## TiI4 adsorbed on bare TiSi2(001), Strukturbericht type C54, coverage 0.64 per nm², intact
rev-vdW-DF2 results
remark: not checked against measurements; partly dissociated, with a bond stretched by over 18%; the thin slab distorts; the surface is metastable, as it has a lower form
adsorption energy, negative when adsorption is favourable: -5.18 eV